Calculated properties

Within HSE06 on r2SCAN geometries, an O atom (bonded to 1 In, 1 Ga and 1 Zn; to 2 In, 1 Ga and 1 Zn without the defect; 2.51 Å from the defect) at an O vacancy holding one H (charge -1; as H on metal; the missing O was bonded to 2 In and 2 Ga; nearest metals Ga at 1.8 Å, Ga at 2.3 Å, In at 2.5 Å, Zn at 3.4 Å and In at 3.5 Å) in InGaZnO4 quenched into the amorphous state at 270 K ps⁻¹ (remark: such values missed their lab check; a learned potential made the glass; the structure isn't a minimum in HSE06; it may ionize in a larger cell; metals trap two of the electrons, and in HSE06 such forms are almost never as stable as charge +1; includes a lasting rearrangement of the glass) is found to have a quadrupole coupling C_Q of ¹⁷O of 6.02 MHz.